| Compound | Symmetry | System | Method | Remark | net spin moment [μB per atom] |
|---|---|---|---|---|---|
| rubidium molybdenum tungsten chloride (Rb2MoWCl12) | #166 | under biaxial strain of +4.5% in the (0001) plane | r²SCAN | - | 0.1 |
| Mn-Pt compound Mn3Pt | #223 | - | PBEsol | not the ground state | 0.3 |
| Ti-Fe-Pd compound Ti2FePd9 | #123 | +3% [001]/[100] shear strain | PBEsol | - | 0.4 |
| Fe-Zn-Al compound Fe2ZnAl | #139 | magnetic ordering: ferromagnetic | BEEF-vdW | - | 1.0 |